Simulation summary

tetragonal Ti2NbCN2 [I4mm] by PET-OMat-S (machine-learned potential) → bulk modulus 261 GPa
trigonal Hf2Zr3NbN6 [P3m1] by LDA → calculated band gap 0.0 eV
SD-Li2PNO2, +3% biaxial strain in the (010) plane by PBEsol → longest distance from P to its first shell of neighbours 1.651 Å, strain normal to the (010) plane -1.530 %
trigonal Ga2BAs3 [P3m1], +1.2% biaxial strain in the (10-10) plane by LAK → calculated band gap 0.2 eV
Tl2NiPbTe4 [I-42m] by revPBE → calculated band gap 0.0 eV
trigonal MgIn2HfO6 [P-3m1] by r2SCAN → lattice constant a 3.481 Å, lattice constant c 12.07 Å, density 6.926 g/cm³, mean distance to the nearest neighbour 2.089 Å, shortest distance from Mg to its first shell of neighbours 2.241 Å, longest distance from Mg to its first shell of neighbours 2.241 Å
rhombohedral Pb2ZrSnO6 [R3m], +1.6% biaxial strain in the (0001) plane by MACE-MPA-0 (machine-learned potential) → energy relative to the unstrained cell 5.784 meV/atom, mean in-plane stress, positive in tension 3.838 GPa
rhombohedral Al5PAs4 [R3m], -0.5% biaxial strain in the (0001) plane by revTPSS → mean electron effective mass 0.31 electron masses
tetragonal WNb3 [P4/mmm], on the lattice of WMo3 by LAK → density of states within about 0.2 eV of the Fermi level 0.994 states/eV per atom, mean Fermi velocity 6.073 10⁵ m/s
hexagonal Sc3SiVO9 [P6_3] by r2SCAN → net magnetic moment 0.0 μB per atom
trigonal GeSi3 [P3m1] by LDA → shear modulus (Hill average) 63.50 GPa, Young's modulus (Hill average) 154.7 GPa, elastic constant C11 187.1 GPa, elastic constant C12 50.58 GPa, elastic constant C13 33.42 GPa
monoclinic Zn4SSeTe2 [P2/m] by MACE-MPA-0 (machine-learned potential) → volume 21 Å³ per atom
tetragonal LuAgS2 [I4_1/amd], +1.6% biaxial strain in the (100) plane, other dimensions held by PET-OMat-S (machine-learned potential) → energy relative to the unstrained cell 4.706 meV/atom, mean in-plane stress, positive in tension 2.087 GPa
wurtzite CdTe [P63mc], -0.5% uniaxial strain along [1-100] by PBEsol → mean electron effective mass 0.06 electron masses [experiment: unstrained CdTe (F-43m): electron mass 0.11 m_e (298 K)]
monoclinic Li2CoRhO4 [C2/m], -1.5% biaxial strain in the (100) plane by PET-OMat-S (machine-learned potential) → energy relative to the unstrained cell 4.281 meV/atom, mean in-plane stress, positive in tension -5.201 GPa
orthorhombic CdHgZnSe3 [Imm2] by SevenNet-l3i5 (machine-learned potential) → formation energy -0.5 eV per atom